Simulation summary

At the r²SCAN level, LaMn (space group Pm-3m) shows an atomic volume of 27.5 Å³ per atom. According to r2SCAN+rVV10, Be2P3O6F7 (space group I212121) has an atomic volume of 26.0 Å³ per atom.